DFT results

Compound, Case, Method, Remark, Zn-for-Ti substitution energy vs. solid zinc and titanium [eV]
single Zn-for-Ti substitution 5.1 Å under the mixed Si–Ti termination of TiSi(210), "b shortest, a longest axis (b < c < a)", RPBE on rescaled rev-vdW-DF2 geometries, the same calculation in rev-vdW-DF2 missed its lab check on pure metals, 3.05